Simulation summary

interstitial H in amorphous Sn-Zn oxide (Sn:Zn = 1:2) (charge +1, as a hydroxyl whose O is bonded to Sn at 2.12 Å, Zn at 2.12 Å, Zn at 2.30 Å, with the next O 1.66 Å from H) was studied in DFT (r2SCAN) (remark: a learned potential made the glass; this method's wavenumbers just missed their lab check), where its harmonic O-H stretch wavenumber equals 2928 cm-1, its O-H bond length equals 1.005 Å and its Bader charge of H equals 0.61 e.